* HfNbSn2S8, neutral vacancy on the Sn sublattice (VSn) (site 2 of 2) in a sheet, 36 atoms/cell: HSE12s (remark: doubtful) work function 6.92 eV
* MnNiSe3(10-11) surface [R-3], 10.1 Å thick: rMS-RPBEl (remark: doubtful) work function 5.04 eV
* ScAuAgGa [F-43m], (110) surface, 6.9 Å film: TM (remark: doubtful: the cells may differ in a second way, such as a distortion that only some of them made, so their differences needn't come from the stated change) work function 4.16 eV
* HfPtPd2(001) surface [Cmcm], 6.9 Å thick: DFT (PBEsol) work function 5.12 eV
* Pd2Ni [C2/m], (100) surface, 9.8 Å film: DFT (r2SCAN) work function 4.67 eV
* RuPtZnAl(110) surface [F-43m], 8.5 Å thick: hybrid DFT (HSE06) work function 4.72 eV
* TaMo4Se10 [P1], two-dimensional structure, 2 monolayers: rVV10 work function 5.53 eV
* YAgAl4Ge2 [R-3m], (10-10) surface, 6.1 Å film: DFT (LDA) work function 4.07 eV